First-principles data

Q: What does r2SCAN meta-GGA give for an O atom (bonded to 2 Ga and 2 Zn; 3.06 Å from the defect) at interstitial H (charge -1; as H on metal; nearest metals Zn at 1.6 Å, Zn at 1.7 Å, Zn at 2.8 Å, Ga at 3.0 Å and Zn at 3.1 Å) in amorphous ternary oxide containing gallium and zinc in a mole ratio of 2 to 1 (remark: not checked against measurements; a learned potential made the glass; usually not the lowest form at this charge; without the cell's charged background, about 0.2 eV higher per unit of positive charge; with the core hole its sign may differ)?
A: The initial-state O 1s core-level binding energy shift relative to the O average in the defect-free film is 0.39 eV and the initial-state ΔBE(O 1s) vs. the same atom without the defect is -0.05 eV.